First-principles data

Task: estimate the DFT-r2SCAN result for a neutral nickel antisite on the ruthenium site (Ni_Ru) in WRuNi₂ (space group P4/mmm) (supercell size: 32 atoms).
Answer: average outward breathing displacement of the defect's nearest neighbours -0.029 Å and greatest distance moved by any host atom 0.040 Å

Task: estimate the DFT-r2SCAN result for the neutral scandium vacancy (V_Sc) (site 1 of 2) in ordered YSc₀.₇₅In₀.₂₅N₂ (space group P2/m) (supercell size: 32 atoms).
Answer: average outward breathing displacement of the defect's nearest neighbours 0.163 Å and greatest distance moved by any host atom 0.176 Å

Q: What does DFT-r2SCAN give for the neutral copper vacancy (V_Cu) in ordered Sr₀.₅Ca₀.₅CuAs (space group P-3m1) (supercell size: 24 atoms)?
A: The average outward breathing displacement of the defect's nearest neighbours is 0.013 Å and the greatest distance moved by any host atom is 0.086 Å.

Q: What does DFT-HSE06 give for a neutral indium antisite on the aluminum site (In_Al) in In₂AlP₂As (space group Cm) (supercell size: 36 atoms)?
A: The average outward breathing displacement of the defect's nearest neighbours is 0.141 Å and the greatest distance moved by any host atom is 0.149 Å.

Q: What does DFT-r2SCAN give for the neutral oxygen vacancy (V_O) (next to 1 Ga, 1 Sb and 1 Ta) in Ga₂TaSbO₈ (space group Cmmm) (supercell size: 24 atoms)?
A: The average outward breathing displacement of the defect's nearest neighbours is -0.009 Å and the greatest distance moved by any host atom is 0.446 Å.

Q: What does DFT-r2SCAN give for a neutral O vacancy (site 1 of 2) in La3LuO6 (space group R-3) (40-atom cell)?
A: The average outward breathing displacement of the defect's nearest neighbours is 0.096 Å and the greatest distance moved by any host atom is 0.159 Å.

Q: What does DFT-r2SCAN give for a neutral arsenic antisite on the copper site (As_Cu) (9-fold site) in CaCu₈As₄ (space group I4/m) (supercell size: 26 atoms)?
A: The average outward breathing displacement of the defect's nearest neighbours is 0.090 Å and the greatest distance moved by any host atom is 0.295 Å.

Q: What does DFT-r2SCAN give for a neutral Sn vacancy (next to 4 S and 2 Se) in VSn3S6Se2 (space group Cm) (24-atom cell)?
A: The average outward breathing displacement of the defect's nearest neighbours is 0.058 Å and the greatest distance moved by any host atom is 1.113 Å.

Q: What does DFT-r2SCAN give for a neutral Ba vacancy in Ba3MgY3Se8 (space group R-3m) (30-atom cell)?
A: The average outward breathing displacement of the defect's nearest neighbours is 0.049 Å and the greatest distance moved by any host atom is 0.104 Å.

Q: What does DFT-HSE06 give for a neutral scandium antisite on the yttrium site (Sc_Y) (site 3 of 3) in Y₃Sc₂GaN₆ (space group Cm) (supercell size: 36 atoms)?
A: The average outward breathing displacement of the defect's nearest neighbours is -0.070 Å and the greatest distance moved by any host atom is 0.089 Å.

Q: What does DFT-HSE06 give for the neutral chlorine vacancy (V_Cl) in RbCdInCl₆ (space group P312) (supercell size: 27 atoms)?
A: The average outward breathing displacement of the defect's nearest neighbours is 0.221 Å and the greatest distance moved by any host atom is 0.463 Å.

Task: estimate the DFT-r2SCAN result for a neutral Sr vacancy in SrLaAuIn (space group F-43m) (32-atom cell).
Answer: average outward breathing displacement of the defect's nearest neighbours 0.041 Å and greatest distance moved by any host atom 0.189 Å

Task: estimate the DFT-r2SCAN result for the neutral germanium vacancy (V_Ge) (site 3 of 3) in Ge₅Si₇ (space group P2) (supercell size: 48 atoms).
Answer: average outward breathing displacement of the defect's nearest neighbours -0.254 Å and greatest distance moved by any host atom 0.426 Å

Q: What does DFT-r2SCAN give for the neutral palladium vacancy (V_Pd) (site 4 of 5) in Pd₁₄InSb (space group P4/mmm) (supercell size: 32 atoms)?
A: The average outward breathing displacement of the defect's nearest neighbours is -0.033 Å and the greatest distance moved by any host atom is 0.046 Å.

Q: What does DFT-r2SCAN give for the neutral germanium vacancy (V_Ge) (site 10 of 12) in ordered Sn₀.₁₂₅Ge₀.₇₅Si₀.₁₂₅ (space group Cm) (supercell size: 48 atoms)?
A: The average outward breathing displacement of the defect's nearest neighbours is -0.427 Å and the greatest distance moved by any host atom is 0.494 Å.

Task: estimate the DFT-HSE06 result for a neutral Y-on-Ga antisite (site 2 of 2) in YSc2GaN4 (space group R3m) (48-atom cell).
Answer: average outward breathing displacement of the defect's nearest neighbours 0.122 Å and greatest distance moved by any host atom 0.134 Å